Simulation summary

Within scalar-relativistic r²SCAN, the isolated neutral Sr–W diatomic system (energetically lowest electronic state obtained) is found to have an E(next) − E(lowest) for the electron configurations found at R = 0.35 Å of 0.46 eV, an E(next) − E(lowest) for the electron configurations found at R = 0.9 Å of 0.26 eV, an E(next) − E(lowest) for the electron configurations found at R = 1 Å of 0.83 eV, an E(next) − E(lowest) for the electron configurations found at R = 1.1 Å of 0.95 eV, an E(next) − E(lowest) for the electron configurations found at R = 1.2 Å of 0.96 eV and an E(next) − E(lowest) for the electron configurations found at R = 1.3 Å of 0.13 eV. Within scalar-relativistic r²SCAN, an isolated pair of neutral Fe and Os atoms (lowest electronic state found) is found to have an E(next) − E(lowest) for the electron configurations found at R = 0.8 Å of 0.91 eV, an E(next) − E(lowest) for the electron configurations found at R = 0.9 Å of 0.71 eV, an E(next) − E(lowest) for the electron configurations found at R = 1 Å of 0.36 eV, an E(next) − E(lowest) for the electron configurations found at R = 1.1 Å of 0.04 eV, an E(next) − E(lowest) for the electron configurations found at R = 1.2 Å of 0.34 eV and an E(next) − E(lowest) for the electron configurations found at R = 1.3 Å of 0.54 eV. the isolated neutral Ba–Re diatomic system (energetically lowest electronic state obtained) was studied in scalar-relativistic r²SCAN, where its E(next) − E(lowest) for the electron configurations found at R = 1.4 Å equals 0.02 eV, its E(next) − E(lowest) for the electron configurations found at R = 1.5 Å equals 0.57 eV, its E(next) − E(lowest) for the electron configurations found at R = 1.8 Å equals 0.57 eV, its E(next) − E(lowest) for the electron configurations found at R = 2 Å equals 0.33 eV, its E(next) − E(lowest) for the electron configurations found at R = 2.2 Å equals 0.85 eV and its E(next) − E(lowest) for the electron configurations found at R = 2.4 Å equals 0.56 eV. Within scalar-relativistic r²SCAN, the isolated neutral Fe–Pt diatomic system (energetically lowest electronic state obtained) is found to have an E(next) − E(lowest) for the electron configurations found at R = 0.9 Å of 0.74 eV, an E(next) − E(lowest) for the electron configurations found at R = 1 Å of 0.44 eV, an E(next) − E(lowest) for the electron configurations found at R = 1.1 Å of 0.08 eV, an E(next) − E(lowest) for the electron configurations found at R = 1.2 Å of 0.26 eV, an E(next) − E(lowest) for the electron configurations found at R = 1.3 Å of 0.37 eV and an E(next) − E(lowest) for the electron configurations found at R = 1.4 Å of 0.40 eV. the isolated neutral Si–Sc diatomic system (energetically lowest electronic state obtained) was studied in scalar-relativistic r²SCAN, where its E(next) − E(lowest) for the electron configurations found at R = 1.3 Å equals 0.73 eV, its E(next) − E(lowest) for the electron configurations found at R = 1.4 Å equals 0.95 eV, its E(next) − E(lowest) for the electron configurations found at R = 1.8 Å equals 0.84 eV, its E(next) − E(lowest) for the electron configurations found at R = 2 Å equals 0.36 eV and its E(next) − E(lowest) for the electron configurations found at R = 2.2 Å equals 0.14 eV. Within scalar-relativistic r²SCAN, the isolated neutral Ne–Sc diatomic system (energetically lowest electronic state obtained) is found to have an E(next) − E(lowest) for the electron configurations found at R = 2.8 Å of 0.07 eV, an E(next) − E(lowest) for the electron configurations found at R = 3 Å of 0.06 eV and an E(next) − E(lowest) for the electron configurations found at R = 3.25 Å of 0.03 eV. the isolated neutral Mg–Rb diatomic system (energetically lowest electronic state obtained) was studied in scalar-relativistic r²SCAN, where its E(next) − E(lowest) for the electron configurations found at R = 1.3 Å equals 0.41 eV, its E(next) − E(lowest) for the electron configurations found at R = 1.4 Å equals 0.41 eV, its E(next) − E(lowest) for the electron configurations found at R = 1.5 Å equals 0.43 eV, its E(next) − E(lowest) for the electron configurations found at R = 1.6 Å equals 0.45 eV, its E(next) − E(lowest) for the electron configurations found at R = 1.8 Å equals 0.44 eV and its E(next) − E(lowest) for the electron configurations found at R = 2 Å equals 0.39 eV. Within scalar-relativistic r²SCAN, the isolated neutral Zn–Pb diatomic system (energetically lowest electronic state obtained) is found to have an E(next) − E(lowest) for the electron configurations found at R = 2 Å of 0.99 eV, an E(next) − E(lowest) for the electron configurations found at R = 2.2 Å of 0.98 eV and an E(next) − E(lowest) for the electron configurations found at R = 2.4 Å of 0.98 eV. Within scalar-relativistic r²SCAN, the isolated neutral Te–Tl diatomic system (energetically lowest electronic state obtained) is found to have an E(next) − E(lowest) for the electron configurations found at R = 0.45 Å of 0.36 eV, an E(next) − E(lowest) for the electron configurations found at R = 0.5 Å of 0.35 eV, an E(next) − E(lowest) for the electron configurations found at R = 0.6 Å of 0.04 eV, an E(next) − E(lowest) for the electron configurations found at R = 0.7 Å of 0.41 eV, an E(next) − E(lowest) for the electron configurations found at R = 0.8 Å of 0.16 eV and an E(next) − E(lowest) for the electron configurations found at R = 0.9 Å of 0.30 eV. Within scalar-relativistic r²SCAN, the isolated neutral Ag–Lu diatomic system (energetically lowest electronic state obtained) is found to have an E(next) − E(lowest) for the electron configurations found at R = 0.4 Å of 0.18 eV, an E(next) − E(lowest) for the electron configurations found at R = 0.45 Å of 0.05 eV, an E(next) − E(lowest) for the electron configurations found at R = 0.5 Å of 0.38 eV, an E(next) − E(lowest) for the electron configurations found at R = 0.6 Å of 0.29 eV, an E(next) − E(lowest) for the electron configurations found at R = 0.7 Å of 0.27 eV and an E(next) − E(lowest) for the electron configurations found at R = 0.8 Å of 0.52 eV. the isolated neutral Ge–Pb diatomic system (energetically lowest electronic state obtained) was studied in scalar-relativistic r²SCAN, where its E(next) − E(lowest) for the electron configurations found at R = 0.35 Å equals 0.01 eV, its E(next) − E(lowest) for the electron configurations found at R = 0.4 Å equals 0.77 eV, its E(next) − E(lowest) for the electron configurations found at R = 0.45 Å equals 0.18 eV, its E(next) − E(lowest) for the electron configurations found at R = 0.5 Å equals 0.57 eV, its E(next) − E(lowest) for the electron configurations found at R = 0.6 Å equals 0.38 eV and its E(next) − E(lowest) for the electron configurations found at R = 1.8 Å equals 0.65 eV. an isolated pair of neutral Rh and Hf atoms (lowest electronic state found) was studied in scalar-relativistic r²SCAN, where its E(next) − E(lowest) for the electron configurations found at R = 1.5 Å equals 0.54 eV, its E(next) − E(lowest) for the electron configurations found at R = 1.6 Å equals 0.73 eV, its E(next) − E(lowest) for the electron configurations found at R = 1.8 Å equals 0.58 eV and its E(next) − E(lowest) for the electron configurations found at R = 2 Å equals 0.34 eV.